Simulation summary

ordered FrZn$_{0.5}$Cd$_{0.5}$Sb$_{0.5}$As$_{0.5}$ (space group No. 8) was studied in OFR2, where its calculated band-gap energy equals 0.00 eV.
Within HISS, P substituting for O in WBaO$_{4}$ (space group No. 15) (1 in 16) (remark: doubtful: the cell isn't fully relaxed) is found to have a calculated widest gap in the density of states around E$_{F}$ of 1.922 eV, a calculated energy of the lowest unoccupied state relative to the highest occupied state of 1.922 eV, a M$_{tot}$ per cell of 1 μ_B and a largest atomic spin magnetic moment of 0.429 μ_B.
Within TM, the neutral Zr vacancy in ZrSc$_{2}$YSb$_{2}$ (space group No. 107) (30-atom cell) is found to have a density of states within about 0.4 eV of the Fermi energy of 1.068 states/eV per atom.
The (1 1 0) facet of Ni$_{3}$Y$_{2}$ (space group No. 64) (6.6 Å film) was studied in DFT-LDA, where its workfunction equals 3.57 eV.
Within vdW-DF-cx, Au$_{2}$Pd$_{6}$Pt (space group No. 12) is found to have a density of states within about 0.4 eV of the Fermi energy of 1.463 states/eV per atom.
The (0 1 0) facet of InTi$_{5}$ (space group No. 38) (7.3 Å film) was studied in HSE06 hybrid DFT, where its calculated band-gap energy equals 0.00 eV.
A 2D form of TaHf$_{2}$S$_{3}$Se$_{3}$ (space group No. 146) (2 layers) was studied in DFT-LDA (remark: doubtful), where its workfunction equals 5.25 eV.
The (1 0 0) facet of Ga$_{2}$Hf (space group No. 65) (3.9 Å film) was studied in PET-OMat-S (machine-learned potential), where its surface energy per unit area equals 1.46 J/m2.